Simulation summary

Calculations on monoclinic CuSn3As5 (P2_1/m) with r2SCAN+rVV10 yield a density of 6.59 g/cc, an energy above the convex hull of competing phases of 41 meV per atom, an atomization energy per atom of 3.36 eV/atom and a total DOS at the Fermi energy of 0.23 per eV per atom.

With r2SCAN+rVV10, we obtain for tetragonal La2Ni2Se5 (P4/mmm) a density of 6.84 g/cc, an energy above the convex hull of competing phases of 368 meV per atom, an atomization energy per atom of 4.63 eV/atom and a total DOS at the Fermi energy of 0.51 per eV per atom.

Calculations on a (331) slab of cubic ScNiAs (F-43m) (non-spin-polarized) with r2SCAN meta-GGA (remark: may be polar) yield a surface energy per unit area of 1.8 J/m^2.

Calculations on triclinic PtVSbS6 (P-1) with r2SCAN+rVV10 yield a maximum local magnetic moment of 1.59 μ_B and a min(E_non-FM) − EFM of -12 meV per magnetic atom.

With r2SCAN meta-GGA, we obtain for the (041) surface of MAB phase Mn2AlB2 (Cmmm) a vacuum work function of 4.6 eV.

Calculations on a (111) slab of cubic MgTe (Pm-3n) with r2SCAN+rVV10 yield an ionization energy of 6.0 eV.

Calculations on rhombohedral Pb2SbI (R-3m) with r2SCAN+rVV10 yield a volume per atom of 36 Å³ per atom.

Calculations on a (101) slab of orthorhombic Be4BP (Pnma) with r2SCAN meta-GGA yield a vacuum work function of 3.7 eV.

With r2SCAN meta-GGA, we obtain for cubic VFe4Co3Be16 (P-43m) a ΔHf of -0.2 eV/atom.

With r2SCAN+rVV10, we obtain for orthorhombic CdTh5Se4 (Cmcm) a ΔHf of -1.4 eV/atom.

Calculations on hexagonal ReBe2 (P6/mmm) with r2SCAN meta-GGA yield a net magnetic moment μ of 0.0 μB per atom.

Calculations on Al2Mo3N6 (P6322) with r2SCAN meta-GGA yield a density of 6.67 g/cc and an atomization energy per atom of 5.76 eV/atom.

Calculations on triclinic GaMoTe2 (P1) with r2SCAN+rVV10 yield a ΔHf of -0.3 eV/atom.

Calculations on monoclinic CaLa2IrO6 (C2/m) with r2SCAN meta-GGA yield a density of 7.33 g/cc, an energy above the convex hull of competing phases of 41 meV per atom, an atomization energy per atom of 6.18 eV/atom and a total DOS at the Fermi energy of 0.13 per eV per atom.

Calculations on monoclinic Sr2Sc2O5 (P2_1/c) with r2SCAN meta-GGA yield a volume per atom of 14 Å³ per atom.

Calculations on orthorhombic NiGaCrO4 (Imma) with r2SCAN+U yield a density of 5.74 g/cc and an energy above the convex hull of competing phases of 5 meV per atom.

Calculations on tetragonal Ti9Fe2Ru18B8 (P4/mbm) with r2SCAN meta-GGA yield a stabilisation energy of spiral magnetic order with respect to the lowest-energy collinear order of 0.0 meV per magnetic atom, a deviation from collinearity of the nearest mutually rotated spins in the spin spiral of 0.00 ° and a twist rate of the spin spiral of 0 ° per nm.

Calculations on ZrTaV2Se6 (R-3) with r2SCAN+rVV10 yield a maximum local magnetic moment of 2.13 μ_B, a μ_0M_s of 0.00 T, a spin polarization ratio at the Fermi energy (absolute value) of 0.00 % and a min(E_non-FM) − EFM of -84 meV per magnetic atom.

Calculations on hexagonal SbO2 (P-6m2) with G₀W₀@r2SCAN (with r2SCAN's spin-orbit coupling added) yield a theoretical minimum direct band gap (G0W0+SOC) of 3.56 eV and a smallest vertical gap minus band gap by single-shot GW including spin-orbit effects of 0.51 eV.

Calculations on trigonal Rh2SbTe6 (P-3m1) with r2SCAN+rVV10 yield a theoretical electronic band gap of 0.0 eV.

With DFT-LDA, we obtain for hexagonal CoPd3Ge2 (P-62m) (compare: mixture) a band gap calculated within the local density approximation of 0.00 eV.

With r2SCAN+rVV10, we obtain for tetragonal HoOBr (P4/nmm) (orbitals: Br Ho O) a relative Br-s weight at the conduction band edge of the isolated layer of 5 %, a Br p-projected share of the lowest unoccupied states of the isolated monolayer of 1 %, a relative Ho-s weight at the conduction band edge of the isolated layer of 52 %, a contribution of holmium d orbitals to the bottom of the conduction band of an isolated single layer of 37 %, a relative O-s weight at the conduction band edge of the isolated layer of 0.00 % and an O p-projected share of the lowest unoccupied states of the isolated monolayer of 2 %.

With r2SCAN+rVV10, we obtain for trigonal Zr2SnSe5 (P3m1) a modulus of rigidity (G) of 19 GPa and a Young's modulus of elasticity of 46 GPa.

Calculations on MgMnTa2Se6 (P21/m) with r2SCAN+rVV10 yield a net magnetic moment μ of 0.0 μB per atom.

With HSE06 hybrid DFT, we obtain for orthorhombic H2Si3CO5 (Fmm2) a theoretical min. direct gap of 7.08 eV.

Calculations on orthorhombic CrIr2Ag (Pmma) with r2SCAN meta-GGA yield a net magnetic moment μ of 0.0 μB per atom.

Calculations on rhombohedral HfZr3C2 (R-3m) with r2SCAN meta-GGA yield a volume per atom of 17 Å³ per atom.

Calculations on CsAgCoF6 (P-1) with r2SCAN+U yield a bulk modulus of 28 GPa.

Calculations on tetragonal LaF2 (I4/mmm) (non-spin-polarized) with r2SCAN meta-GGA yield a volume per atom of 17 Å³ per atom.

With r2SCAN meta-GGA, we obtain for orthorhombic VCo2Ni6Si2 (Immm) a volume per atom of 11 Å³ per atom.

Calculations on tetragonal CsAg2F6 (I422) with r2SCAN meta-GGA yield a ΔHf of -1.7 eV/atom.

With r2SCAN meta-GGA, we obtain for rhombohedral HfVF6 (R-3) a net magnetic moment μ of 0.0 μB per atom.